Relaxed structures from a DFT study of Al(N(CH3)2)2(iPr-amd) adsorbed on Al/Cu-terminated η2-CuAl(001) (axes b < c < a)

They can include metastable forms and reference structures, such as a clean host or a free molecule. Learned potentials proposed many of the starting structures, and made any amorphous part.

A slab (Al73C12Cu66H29N4), relaxed in rev-vdW-DF2 with the first 96 atoms held:
184
Lattice="12.7364 0 0 -3.9308 11.6078 0 0 0 32.5" pbc="T T F"
Al 2.988 1.012 6
Al 9.356 1.012 6
Cu 0.957 2.48 6.026
Cu 7.325 2.48 6.026
Al 1.677 4.881 6
Al 8.045 4.881 6
Cu -0.354 6.35 6.026
Cu 6.015 6.35 6.026
Al 0.367 8.75 6
Al 6.735 8.75 6
Cu -1.664 10.219 6.026
Cu 4.704 10.219 6.026
Al 0.236 0.08 6.053
Al 6.604 0.08 6.053
Al -1.074 3.949 6.053
Al 5.294 3.949 6.053
Al -2.385 7.819 6.053
Al 3.984 7.819 6.053
Cu 3.058 3.192 7.314
Cu 9.426 3.192 7.314
Cu 1.748 7.061 7.314
Cu 8.116 7.061 7.314
Cu 0.438 10.931 7.314
Cu 6.806 10.931 7.314
Cu 5.284 1.789 7.399
Cu 11.652 1.789 7.399
Cu 3.973 5.659 7.399
Cu 10.341 5.659 7.399
Cu 2.663 9.528 7.399
Cu 9.031 9.528 7.399
Al 0.909 2.464 8.638
Al 7.277 2.464 8.638
Al -0.401 6.334 8.638
Al 5.967 6.334 8.638
Al -1.711 10.203 8.638
Al 4.657 10.203 8.638
Al 3.487 1.181 8.86
Al 9.855 1.181 8.86
Al 2.177 5.05 8.86
Al 8.545 5.05 8.86
Al 0.866 8.919 8.86
Al 7.235 8.919 8.86
Al 4.754 3.767 9.083
Al 11.123 3.767 9.083
Al 3.444 7.636 9.083
Al 9.812 7.636 9.083
Al 2.134 11.505 9.083
Al 8.502 11.505 9.083
Cu 1.69 0.572 10.321
Cu 8.059 0.572 10.321
Cu 0.38 4.442 10.321
Cu 6.748 4.442 10.321
Cu -0.93 8.311 10.321
Cu 5.438 8.311 10.321
Cu 2.605 3.039 10.406
Cu 8.974 3.039 10.406
Cu 1.295 6.908 10.406
Cu 7.663 6.908 10.406
Cu -0.015 10.777 10.406
Cu 6.353 10.777 10.406
Al 3.986 1.35 11.72
Al 10.354 1.35 11.72
Al 0.37 2.282 11.668
Al 6.738 2.282 11.668
Cu 4.707 3.75 11.694
Cu 11.075 3.75 11.694
Al 2.676 5.219 11.72
Al 9.044 5.219 11.72
Al -0.941 6.151 11.668
Al 5.427 6.151 11.668
Cu 3.397 7.62 11.694
Cu 9.765 7.62 11.694
Al 1.366 9.088 11.72
Al 7.734 9.088 11.72
Al -2.251 10.02 11.668
Al 4.117 10.02 11.668
Cu 2.086 11.489 11.694
Cu 8.455 11.489 11.694
Cu 1.75 0.593 12.982
Cu 8.119 0.593 12.982
Cu 0.44 4.462 12.982
Cu 6.808 4.462 12.982
Cu -0.87 8.331 12.982
Cu 5.498 8.331 12.982
Cu 2.666 3.059 13.067
Cu 9.034 3.059 13.067
Cu 1.355 6.928 13.067
Cu 7.723 6.928 13.067
Cu 0.045 10.798 13.067
Cu 6.413 10.798 13.067
Al 4.659 3.734 14.305
Al 11.028 3.734 14.305
Al 3.349 7.604 14.305
Al 9.717 7.604 14.305
Al 2.039 11.473 14.305
Al 8.407 11.473 14.305
Al -0.469 6.308 14.539
Al -1.774 10.179 14.55
Al 0.853 2.446 14.559
Al 7.254 2.451 14.601
Al 5.942 6.328 14.602
Al 4.595 10.182 14.56
Al 9.806 1.136 14.75
Al 3.425 1.156 14.774
Al 2.108 5.034 14.773
Al 8.484 5.03 14.772
Al 0.791 8.893 14.784
Al 7.168 8.927 14.75
Cu 5.438 1.838 16.084
Cu 11.792 1.838 16.077
Cu 4.123 5.713 16.081
Cu 10.479 5.707 16.055
Cu 2.802 9.575 16.067
Cu 9.175 9.572 16.078
Cu 1.202 0.404 16.167
Cu 7.555 0.433 16.226
Cu -0.125 4.27 16.183
Cu 6.263 4.277 16.181
Cu -1.424 8.143 16.179
Cu 4.954 8.116 16.223
Al 3.908 3.478 17.026
Al 10.265 3.489 17.101
Al 8.964 7.336 17.104
Al 2.651 7.371 17.139
Al 1.336 11.229 17.132
Al 7.709 11.234 17.135
Cu 9.669 1.121 17.241
Cu 7.051 8.851 17.243
Cu 3.295 1.109 17.284
Cu 1.98 4.986 17.28
Cu 8.352 4.988 17.304
Al 0.003 6.472 17.302
Cu 0.684 8.858 17.304
Al -1.321 10.332 17.336
Al 5.055 10.337 17.321
Al 1.285 2.589 17.351
Al 7.595 2.61 17.566
Al 6.299 6.41 17.563
H 10.424 5.607 19.309
H 5.106 2.665 19.498
N 7.24 2.723 19.54
H 4.377 4.793 19.462
N 6.065 6.095 19.53
H 5.881 1.095 19.754
Al 7.474 4.698 19.768
H 3.981 6.493 19.75
H 9.306 2.371 19.938
H 7.435 7.679 19.935
C 5.95 2.171 20
C 4.717 5.7 19.983
H 8.266 0.936 20.093
H 5.72 8.12 20.105
C 8.321 2.022 20.28
C 6.456 7.316 20.281
H -1.157 7.508 20.316
H 9.827 7.791 20.261
H -0.271 5.066 20.436
C 10.392 5.691 20.411
H 11.318 3.74 20.719
N 9.046 5.224 20.741
C -2.124 7.176 20.727
C -1.214 4.8 20.94
H 5.839 2.284 21.091
H 4.701 5.519 21.07
H 8.23 2.208 21.363
H 6.512 7.104 21.361
N 7.244 4.62 21.846
H -2.121 7.388 21.807
H -1.055 4.905 22.023
C 8.508 5.021 21.959
H 5.427 3.912 22.446
C 6.337 4.285 22.947
H 5.471 6.285 23.135
C 9.276 5.183 23.243
H 10.01 5.991 23.163
H 7.119 2.266 23.253
H 9.826 4.254 23.458
C 6.82 3.139 23.85
C 5.887 5.498 23.778
H 8.616 5.389 24.089
H 6.708 5.939 24.36
H 6.004 2.826 24.519
H 7.671 3.431 24.479
H 5.104 5.193 24.489

A slab (Al73C12Cu66H29N4), relaxed in rev-vdW-DF2 with the first 96 atoms held:
184
Lattice="12.7364 0 0 -3.9308 11.6078 0 0 0 32.5" pbc="T T F"
Al 2.988 1.012 6
Al 9.356 1.012 6
Cu 0.957 2.48 6.026
Cu 7.325 2.48 6.026
Al 1.677 4.881 6
Al 8.045 4.881 6
Cu -0.354 6.35 6.026
Cu 6.015 6.35 6.026
Al 0.367 8.75 6
Al 6.735 8.75 6
Cu -1.664 10.219 6.026
Cu 4.704 10.219 6.026
Al 0.236 0.08 6.053
Al 6.604 0.08 6.053
Al -1.074 3.949 6.053
Al 5.294 3.949 6.053
Al -2.385 7.819 6.053
Al 3.984 7.819 6.053
Cu 3.058 3.192 7.314
Cu 9.426 3.192 7.314
Cu 1.748 7.061 7.314
Cu 8.116 7.061 7.314
Cu 0.438 10.931 7.314
Cu 6.806 10.931 7.314
Cu 5.284 1.789 7.399
Cu 11.652 1.789 7.399
Cu 3.973 5.659 7.399
Cu 10.341 5.659 7.399
Cu 2.663 9.528 7.399
Cu 9.031 9.528 7.399
Al 0.909 2.464 8.638
Al 7.277 2.464 8.638
Al -0.401 6.334 8.638
Al 5.967 6.334 8.638
Al -1.711 10.203 8.638
Al 4.657 10.203 8.638
Al 3.487 1.181 8.86
Al 9.855 1.181 8.86
Al 2.177 5.05 8.86
Al 8.545 5.05 8.86
Al 0.866 8.919 8.86
Al 7.235 8.919 8.86
Al 4.754 3.767 9.083
Al 11.123 3.767 9.083
Al 3.444 7.636 9.083
Al 9.812 7.636 9.083
Al 2.134 11.505 9.083
Al 8.502 11.505 9.083
Cu 1.69 0.572 10.321
Cu 8.059 0.572 10.321
Cu 0.38 4.442 10.321
Cu 6.748 4.442 10.321
Cu -0.93 8.311 10.321
Cu 5.438 8.311 10.321
Cu 2.605 3.039 10.406
Cu 8.974 3.039 10.406
Cu 1.295 6.908 10.406
Cu 7.663 6.908 10.406
Cu -0.015 10.777 10.406
Cu 6.353 10.777 10.406
Al 3.986 1.35 11.72
Al 10.354 1.35 11.72
Al 0.37 2.282 11.668
Al 6.738 2.282 11.668
Cu 4.707 3.75 11.694
Cu 11.075 3.75 11.694
Al 2.676 5.219 11.72
Al 9.044 5.219 11.72
Al -0.941 6.151 11.668
Al 5.427 6.151 11.668
Cu 3.397 7.62 11.694
Cu 9.765 7.62 11.694
Al 1.366 9.088 11.72
Al 7.734 9.088 11.72
Al -2.251 10.02 11.668
Al 4.117 10.02 11.668
Cu 2.086 11.489 11.694
Cu 8.455 11.489 11.694
Cu 1.75 0.593 12.982
Cu 8.119 0.593 12.982
Cu 0.44 4.462 12.982
Cu 6.808 4.462 12.982
Cu -0.87 8.331 12.982
Cu 5.498 8.331 12.982
Cu 2.666 3.059 13.067
Cu 9.034 3.059 13.067
Cu 1.355 6.928 13.067
Cu 7.723 6.928 13.067
Cu 0.045 10.798 13.067
Cu 6.413 10.798 13.067
Al 4.659 3.734 14.305
Al 11.028 3.734 14.305
Al 3.349 7.604 14.305
Al 9.717 7.604 14.305
Al 2.039 11.473 14.305
Al 8.407 11.473 14.305
Al 0.827 2.436 14.529
Al -0.474 6.303 14.542
Al 5.916 6.303 14.546
Al -1.766 10.182 14.549
Al 4.581 10.17 14.512
Al 7.265 2.469 14.598
Al 8.504 5.066 14.73
Al 9.808 1.129 14.801
Al 3.421 1.171 14.78
Al 2.108 5.026 14.783
Al 0.808 8.892 14.777
Al 7.166 8.9 14.774
Cu 7.597 0.448 16.146
Cu 5.449 1.84 16.087
Cu 11.783 1.886 16.099
Cu 4.129 5.71 16.068
Cu 10.512 5.659 16.103
Cu 2.827 9.578 16.077
Cu 9.185 9.573 16.073
Cu 1.216 0.409 16.165
Cu -0.094 4.276 16.182
Cu 6.283 4.252 16.181
Cu -1.399 8.143 16.165
Cu 4.975 8.142 16.165
Al 3.998 3.507 17.149
Al 9.041 7.344 17.108
Al 1.339 11.226 17.086
Al 7.723 11.266 17.107
Cu 8.396 4.95 17.204
Al 2.693 7.378 17.165
Al 5.096 10.371 17.236
Cu 3.328 1.118 17.298
Al 1.367 2.611 17.253
Cu 2.029 5 17.3
Al 0.036 6.477 17.294
Al 6.41 6.457 17.298
Cu 0.708 8.86 17.297
Cu 7.081 8.861 17.286
Al -1.304 10.335 17.334
Cu 9.688 1.156 17.358
Al 7.659 2.58 17.537
Al 10.443 3.522 17.517
H 7.215 0.264 19.44
N 7.357 2.385 19.513
N 10.706 3.585 19.515
H 5.652 1.117 19.643
H -0.567 2.043 19.575
H 5.574 3.537 19.644
H 6.478 10.952 19.578
H -1.405 5.614 19.667
H 0.083 3.702 19.759
H 9.57 5.367 19.755
C 6.719 1.115 19.931
Al 9.293 2.263 19.91
H 7.074 4.455 19.931
C -0.753 3.031 20.024
C 6.579 3.49 20.107
C 10.541 4.947 20.062
H 4.354 10.095 20.518
H 5.682 8.915 20.556
C 6.349 10.969 20.675
H 8.127 9.75 20.795
N 9.802 0.72 20.929
H 6.785 0.986 21.027
C 5.327 9.868 20.981
H 8.436 11.484 21.038
H -0.783 2.924 21.124
H 6.451 3.327 21.188
H 10.612 4.941 21.159
C 7.732 10.667 21.26
N 9.213 2.571 21.995
H 8.602 5.234 22.049
C 9.612 1.303 22.124
H 5.163 9.713 22.058
H 7.715 10.508 22.348
H 7.176 4.407 22.714
C 8.223 4.665 22.909
H 10.966 4.518 23.087
C 9.072 3.424 23.182
H 5.684 11.141 23.349
C 9.828 0.602 23.437
H 10.876 0.707 23.755
C 10.434 3.837 23.766
H 8.247 5.326 23.788
H 11.083 2.969 23.945
H 8.541 2.852 23.968
H 9.196 1.026 24.226
H 10.293 4.359 24.724

A slab (Al73C12Cu66H29N4), relaxed in rev-vdW-DF2 with the first 96 atoms held:
184
Lattice="12.7364 0 0 -3.9308 11.6078 0 0 0 32.5" pbc="T T F"
Al 2.988 1.012 6
Al 9.356 1.012 6
Cu 0.957 2.48 6.026
Cu 7.325 2.48 6.026
Al 1.677 4.881 6
Al 8.045 4.881 6
Cu -0.354 6.35 6.026
Cu 6.015 6.35 6.026
Al 0.367 8.75 6
Al 6.735 8.75 6
Cu -1.664 10.219 6.026
Cu 4.704 10.219 6.026
Al 0.236 0.08 6.053
Al 6.604 0.08 6.053
Al -1.074 3.949 6.053
Al 5.294 3.949 6.053
Al -2.385 7.819 6.053
Al 3.984 7.819 6.053
Cu 3.058 3.192 7.314
Cu 9.426 3.192 7.314
Cu 1.748 7.061 7.314
Cu 8.116 7.061 7.314
Cu 0.438 10.931 7.314
Cu 6.806 10.931 7.314
Cu 5.284 1.789 7.399
Cu 11.652 1.789 7.399
Cu 3.973 5.659 7.399
Cu 10.341 5.659 7.399
Cu 2.663 9.528 7.399
Cu 9.031 9.528 7.399
Al 0.909 2.464 8.638
Al 7.277 2.464 8.638
Al -0.401 6.334 8.638
Al 5.967 6.334 8.638
Al -1.711 10.203 8.638
Al 4.657 10.203 8.638
Al 3.487 1.181 8.86
Al 9.855 1.181 8.86
Al 2.177 5.05 8.86
Al 8.545 5.05 8.86
Al 0.866 8.919 8.86
Al 7.235 8.919 8.86
Al 4.754 3.767 9.083
Al 11.123 3.767 9.083
Al 3.444 7.636 9.083
Al 9.812 7.636 9.083
Al 2.134 11.505 9.083
Al 8.502 11.505 9.083
Cu 1.69 0.572 10.321
Cu 8.059 0.572 10.321
Cu 0.38 4.442 10.321
Cu 6.748 4.442 10.321
Cu -0.93 8.311 10.321
Cu 5.438 8.311 10.321
Cu 2.605 3.039 10.406
Cu 8.974 3.039 10.406
Cu 1.295 6.908 10.406
Cu 7.663 6.908 10.406
Cu -0.015 10.777 10.406
Cu 6.353 10.777 10.406
Al 3.986 1.35 11.72
Al 10.354 1.35 11.72
Al 0.37 2.282 11.668
Al 6.738 2.282 11.668
Cu 4.707 3.75 11.694
Cu 11.075 3.75 11.694
Al 2.676 5.219 11.72
Al 9.044 5.219 11.72
Al -0.941 6.151 11.668
Al 5.427 6.151 11.668
Cu 3.397 7.62 11.694
Cu 9.765 7.62 11.694
Al 1.366 9.088 11.72
Al 7.734 9.088 11.72
Al -2.251 10.02 11.668
Al 4.117 10.02 11.668
Cu 2.086 11.489 11.694
Cu 8.455 11.489 11.694
Cu 1.75 0.593 12.982
Cu 8.119 0.593 12.982
Cu 0.44 4.462 12.982
Cu 6.808 4.462 12.982
Cu -0.87 8.331 12.982
Cu 5.498 8.331 12.982
Cu 2.666 3.059 13.067
Cu 9.034 3.059 13.067
Cu 1.355 6.928 13.067
Cu 7.723 6.928 13.067
Cu 0.045 10.798 13.067
Cu 6.413 10.798 13.067
Al 4.659 3.734 14.305
Al 11.028 3.734 14.305
Al 3.349 7.604 14.305
Al 9.717 7.604 14.305
Al 2.039 11.473 14.305
Al 8.407 11.473 14.305
Al 0.827 2.435 14.529
Al -0.471 6.304 14.546
Al 5.915 6.302 14.545
Al -1.766 10.182 14.549
Al 4.585 10.17 14.517
Al 7.262 2.47 14.596
Al 8.506 5.066 14.724
Al 9.808 1.131 14.8
Al 3.421 1.171 14.781
Al 2.108 5.025 14.783
Al 0.808 8.893 14.777
Al 7.167 8.899 14.772
Cu 7.598 0.447 16.142
Cu 5.449 1.839 16.086
Cu 11.784 1.888 16.1
Cu 4.128 5.71 16.068
Cu 10.513 5.661 16.102
Cu 2.826 9.579 16.078
Cu 9.185 9.573 16.074
Cu 1.216 0.41 16.165
Cu -0.093 4.277 16.182
Cu 6.281 4.251 16.181
Cu -1.399 8.144 16.164
Cu 4.973 8.144 16.166
Al 9.041 7.344 17.109
Al 1.341 11.227 17.09
Al 7.718 11.264 17.095
Al 4.002 3.509 17.156
Cu 8.396 4.948 17.191
Al 2.69 7.377 17.162
Cu 3.329 1.119 17.3
Al 1.368 2.612 17.253
Cu 2.029 5 17.3
Al 0.03 6.475 17.305
Al 6.409 6.457 17.293
Cu 0.707 8.86 17.297
Cu 7.078 8.86 17.283
Al -1.304 10.335 17.335
Al 5.089 10.371 17.253
Cu 9.691 1.153 17.356
Al 7.661 2.577 17.531
Al 10.445 3.528 17.52
H 7.175 0.268 19.464
N 7.397 2.382 19.504
N 10.689 3.575 19.517
H -0.495 2.123 19.561
H 6.713 10.905 19.559
H 5.648 1.176 19.694
H 5.669 3.599 19.762
H 0.056 3.813 19.779
H 9.442 5.277 19.793
H -1.553 5.634 19.753
Al 9.34 2.165 19.868
H 7.215 4.473 19.855
C 6.721 1.143 19.955
C -0.743 3.091 20.025
C 6.712 3.534 20.128
C 10.429 4.905 20.107
H 6.087 8.849 20.64
H 4.692 9.95 20.587
H 8.489 9.856 20.733
C 6.626 10.947 20.66
H 12.618 0.003 20.928
N 9.983 0.661 20.897
C 5.687 9.796 21.035
H 6.814 1.024 21.05
H -0.773 2.96 21.123
H 6.687 3.431 21.224
H 10.476 4.866 21.206
C 8.05 10.754 21.195
N 9.227 2.462 21.903
C 9.774 1.261 22.082
H 5.557 9.682 22.122
H 8.088 10.62 22.286
H 8.543 4.316 22.398
C 8.872 3.42 22.951
H 6.837 2.647 23.182
H 10.922 4.138 23.22
C 10.165 0.654 23.402
H 6.152 11.171 23.373
H 11.214 0.903 23.622
C 7.674 2.983 23.811
C 10.05 3.864 23.832
H 9.548 1.032 24.221
H 7.324 3.827 24.424
H 9.762 4.745 24.425
H 7.928 2.162 24.496
H 10.362 3.081 24.536

A slab (Al73C12Cu66H29N4), relaxed in rev-vdW-DF2 with the first 96 atoms held:
184
Lattice="12.7364 0 0 -3.9308 11.6078 0 0 0 32.5" pbc="T T F"
Al 2.988 1.012 6
Al 9.356 1.012 6
Cu 0.957 2.48 6.026
Cu 7.325 2.48 6.026
Al 1.677 4.881 6
Al 8.045 4.881 6
Cu -0.354 6.35 6.026
Cu 6.015 6.35 6.026
Al 0.367 8.75 6
Al 6.735 8.75 6
Cu -1.664 10.219 6.026
Cu 4.704 10.219 6.026
Al 0.236 0.08 6.053
Al 6.604 0.08 6.053
Al -1.074 3.949 6.053
Al 5.294 3.949 6.053
Al -2.385 7.819 6.053
Al 3.984 7.819 6.053
Cu 3.058 3.192 7.314
Cu 9.426 3.192 7.314
Cu 1.748 7.061 7.314
Cu 8.116 7.061 7.314
Cu 0.438 10.931 7.314
Cu 6.806 10.931 7.314
Cu 5.284 1.789 7.399
Cu 11.652 1.789 7.399
Cu 3.973 5.659 7.399
Cu 10.341 5.659 7.399
Cu 2.663 9.528 7.399
Cu 9.031 9.528 7.399
Al 0.909 2.464 8.638
Al 7.277 2.464 8.638
Al -0.401 6.334 8.638
Al 5.967 6.334 8.638
Al -1.711 10.203 8.638
Al 4.657 10.203 8.638
Al 3.487 1.181 8.86
Al 9.855 1.181 8.86
Al 2.177 5.05 8.86
Al 8.545 5.05 8.86
Al 0.866 8.919 8.86
Al 7.235 8.919 8.86
Al 4.754 3.767 9.083
Al 11.123 3.767 9.083
Al 3.444 7.636 9.083
Al 9.812 7.636 9.083
Al 2.134 11.505 9.083
Al 8.502 11.505 9.083
Cu 1.69 0.572 10.321
Cu 8.059 0.572 10.321
Cu 0.38 4.442 10.321
Cu 6.748 4.442 10.321
Cu -0.93 8.311 10.321
Cu 5.438 8.311 10.321
Cu 2.605 3.039 10.406
Cu 8.974 3.039 10.406
Cu 1.295 6.908 10.406
Cu 7.663 6.908 10.406
Cu -0.015 10.777 10.406
Cu 6.353 10.777 10.406
Al 3.986 1.35 11.72
Al 10.354 1.35 11.72
Al 0.37 2.282 11.668
Al 6.738 2.282 11.668
Cu 4.707 3.75 11.694
Cu 11.075 3.75 11.694
Al 2.676 5.219 11.72
Al 9.044 5.219 11.72
Al -0.941 6.151 11.668
Al 5.427 6.151 11.668
Cu 3.397 7.62 11.694
Cu 9.765 7.62 11.694
Al 1.366 9.088 11.72
Al 7.734 9.088 11.72
Al -2.251 10.02 11.668
Al 4.117 10.02 11.668
Cu 2.086 11.489 11.694
Cu 8.455 11.489 11.694
Cu 1.75 0.593 12.982
Cu 8.119 0.593 12.982
Cu 0.44 4.462 12.982
Cu 6.808 4.462 12.982
Cu -0.87 8.331 12.982
Cu 5.498 8.331 12.982
Cu 2.666 3.059 13.067
Cu 9.034 3.059 13.067
Cu 1.355 6.928 13.067
Cu 7.723 6.928 13.067
Cu 0.045 10.798 13.067
Cu 6.413 10.798 13.067
Al 4.659 3.734 14.305
Al 11.028 3.734 14.305
Al 3.349 7.604 14.305
Al 9.717 7.604 14.305
Al 2.039 11.473 14.305
Al 8.407 11.473 14.305
Al 7.2 2.422 14.535
Al 5.909 6.32 14.543
Al -1.774 10.18 14.534
Al 0.855 2.443 14.552
Al -0.447 6.321 14.555
Al 4.618 10.201 14.604
Al 7.2 8.881 14.738
Al 3.436 1.158 14.756
Al 9.771 1.185 14.788
Al 2.111 5.021 14.78
Al 8.479 5.029 14.773
Al 0.82 8.914 14.77
Cu 5.445 1.797 16.095
Cu 11.801 1.828 16.075
Cu 4.127 5.707 16.067
Cu 10.494 5.716 16.063
Cu 2.807 9.634 16.149
Cu 9.191 9.578 16.072
Cu 1.209 0.408 16.164
Cu 7.59 0.375 16.235
Cu -0.093 4.281 16.172
Cu 6.274 4.28 16.153
Cu -1.394 8.16 16.162
Cu 4.957 8.172 16.166
Al 2.616 7.358 17.03
Al 3.971 3.498 17.102
Al 10.339 3.495 17.081
Al 9.057 7.375 17.149
Al 7.684 11.215 17.124
Cu 7.082 8.841 17.224
Al -1.213 10.38 17.247
Cu 3.322 1.13 17.252
Cu 9.681 1.092 17.317
Al 1.314 2.594 17.331
Al 7.703 2.604 17.258
Cu 2.003 4.988 17.305
Cu 8.384 4.994 17.292
Al -0.003 6.484 17.344
Al 6.39 6.476 17.299
Cu 0.711 8.89 17.277
Al 1.512 11.335 17.55
Al 5.026 10.279 17.562
H 4.611 7.851 19.413
H 3.018 8.656 19.389
H 5.968 2.155 19.515
H 9.519 2.366 19.489
N 5.809 0.02 19.597
N 4.688 9.969 19.584
H 4.317 1.54 19.769
C 4.016 8.672 19.852
H 6.594 9.081 19.933
C 5.377 1.382 20.032
H 1.219 9.626 19.995
H -0.052 10.86 20.062
H 6.567 10.856 20.075
Al 3.697 11.477 20.19
C 6 9.94 20.29
C 1.002 10.656 20.313
H 11.585 3.013 20.51
H 9.52 4.575 20.484
C 9.514 2.414 20.595
H 7.898 3.87 20.575
H 11.363 1.266 20.699
H 3.918 8.493 20.933
N 8.64 1.296 20.968
C 10.977 2.246 21.016
C 8.926 3.779 20.959
H 5.499 1.5 21.125
H 5.848 9.847 21.382
H 1.126 10.746 21.402
H 8.91 3.969 22.044
H 11.14 2.353 22.098
C 8.372 0.867 22.207
N 3.638 11.401 22.189
H 2.187 9.083 22.521
H 3.864 8.778 23.046
H 9.411 2.423 23.284
C 2.932 9.302 23.299
H 1.042 11.316 23.337
C 3.168 10.804 23.443
C 8.924 1.465 23.47
H 9.666 0.778 23.908
H 5.982 0.989 24.036
C 1.912 11.507 23.981
H 8.13 1.609 24.214
H 2.559 8.89 24.248
H 3.964 10.926 24.201
H 1.672 11.14 24.99
